Calculated properties

Crystal; Symmetry; Case; Method; Remark; Result
Rb2CdZn2O4; C2/m; -; DFT-PBEsol; without LO-TO splitting; highest-frequency Γ mode without LO–TO splitting 461 cm-1
Bi2Te3-type In2Te3; R-3m; Si_Te (6-fold site), site fraction 1/21; BEEF-vdW; -; N(E) within ~0.4 eV of EF 0.526 states/eV per atom
(101) Hf5PtZn4 surface; P4/mmm; film 12.9 angstroms in thickness; DFT (LDA); -; WF 4.3 eV
Cu2HgGeSSe3; Cm; Ag_Cu, site fraction 1/8; DFT-PBEsol; -; substitution energy 0.3 eV
LaCuHf2N4; Cmcm; -; MS-B86bl; -; "computed maximum gap around the Fermi energy 0.329 eV; computed ε(lowest unoccupied) − ε(highest occupied) 0.329 eV"
MgCd2Zn3S6; Cm; neutral Zn-on-Cd antisite (site 1 of 2), 36-atom cell, from the pure elements; r2SCAN+rVV10; doubtful: it includes the strain energy of another functional's geometry; defect formation energy -0.4 eV
(10-10) ScRu3Sn2 surface; P-3m1; film 7.8 angstroms in thickness; hybrid DFT (HSE06); -; computed Eg 0.0 eV
D019 Fe3Sn; P63/mmc; W_Fe, site fraction 1/18; DFT (r2SCAN); -; "N(E) within ~0.4 eV of EF 0.534 states/eV per atom; spin polarisation near the Fermi level -29.30 %; total magnetic moment per cell 44.23 μ_B; highest spin moment of any atom 2.762 μ_B"
(010) In3Se2S2 surface; C2/m; film 5.8 angstroms in thickness; DFT-PBEsol; -; N(E) within ~0.2 eV of EF 0.281 states/eV per atom
Ga2AlAsSe3; Cm; (010) surface, 3.9 Å film; MGGAC; -; electron affinity χ 3.2 eV
NiTi; Pnma; -; r2SCAN+SOC; -; N(E) within ~0.4 eV of EF 0.864 states/eV per atom
Mn4Ir2Co4CuAuAl4; I-42m; -; PET-OMat-S (machine-learned potential); -; bulk modulus B0 168 GPa
CaAg2Zn2; I4/mmm; neutral Zn vacancy, 25-atom cell, from the pure elements; r2SCAN+D3(BJ)-ATM; -; defect formation energy 0.9 eV
La2Pd4Ga3Si; C222; Hg_Ga (4-fold site), site fraction 1/9; DFT-PBEsol; -; N(E) within ~0.4 eV of EF 0.573 states/eV per atom
Ba2SrMnS5O; I4mm; -; DFT-PBEsol; -; V/N 23 Å³ per atom
wurtzite-stannite Cu2CdSiSe4; -; Nb_Cd, site fraction 1/4; PBEsol+DMFT; -; "largest lasting magnetic moment of any d shell in the paramagnetic regime 1.768 μ_B; largest instantaneous d-shell magnetic moment 2.187 μ_B"
rutile-type RuO2; -; Br_O, site fraction 1/16; MS2; doubtful: it includes the strain energy of another functional's geometry; substitution energy 4.2 eV
CrFeSb4; P2/m; (110) surface, 8.3 Å film; DFT-PBEsol; -; WF 4.5 eV
Zr2CuZn6; -; film with its surfaces parallel to the (0001) planes, thickness t ≈ 11 Å (ordered-cell indices), Hg substitution at the outermost Zn sites; hybrid DFT (HSE06); -; N(E) within ~0.2 eV of EF 0.544 states/eV per atom
Heusler Co2FeSi; -; Pd_Fe, site fraction 1/8; WC; doubtful: it includes the strain energy of another functional's geometry; substitution energy 0.4 eV
InAl2BP4; Amm2; Zn substituting for B, 1 in 4; WC; -; "computed maximum gap around the Fermi energy 0.786 eV; computed ε(lowest unoccupied) − ε(highest occupied) 0.000 eV"
CuBiSF2; Cmcm; -; DFT-PBEsol; -; "direction-averaged optical dielectric constant 6.237; zero-frequency electronic refractive index (directional average) 2.497"
Cu2AsSe2S; Cmc21; -; DFT (r2SCAN); -; N(E) within ~0.4 eV of EF 0.516 states/eV per atom
β-MgMoO4; C2/m; Co substituting for Mg (site 2 of 2), 1 in 8; DFT (r2SCAN); -; "total magnetic moment per cell 3 μ_B; highest spin moment of any atom 2.628 μ_B"